- trigonal In4NP2Sb (No. 156): DFT (LDA) V/N 24.1 Å3/atom
- trigonal CaMgVI6 (No. 149), +2% biaxial strain in the (0001) plane: r²SCAN+D3(BJ) V/N 36.8 Å3/atom
- trigonal MgZnS2 (No. 156): DFT-PBEsol V/N 20.9 Å3/atom
- B2NP (P-4m2), at 6 GPa: DFT-r2SCAN V/N 8.5 Å3/atom
- orthorhombic CoPt2Cu (No. 47): DFT-r2SCAN V/N 13.5 Å3/atom
- cubic Rb2LiScF6 (No. 225): DFT-PBEsol V/N 14.3 Å3/atom
- LiBa4CuC2O10 (I-42m), +1.5% uniaxial strain along [100]: DFT-HSE06 V/N 14.2 Å3/atom
- Nb3AlC (Pm-3m): DFT (LDA) V/N 15.1 Å3/atom